Computed values

HSE predicts that ZnK2Se2 (space group Ibam) has a ΔEf of -1.17 eV atom⁻¹. SevenNet-l3i5 (machine-learned potential) gives Lu2N (space group P-3m1) a ΔEf of -1.18 eV atom⁻¹. OFR2 gives SrPdSi3 (space group I4mm) a ΔEf of -0.54 eV atom⁻¹. r²SCAN gives V6RhPd (space group Pm-3) a ΔEf of -0.25 eV atom⁻¹.